| compound | symmetry | system | method | remark | result |
|---|---|---|---|---|---|
| Ga<sub>2</sub>ZnSe<sub>2</sub>S<sub>2</sub> | P-42m | superlattice with a 2 + 2 repeat | r2SCAN meta-GGA | doubtful | hole effective mass (harmonic mean over directions) 0.835 m_0 |
| ZnCuNiY | R3m | - | r2SCAN meta-GGA | - | volume per atom 16.9 Å3/atom |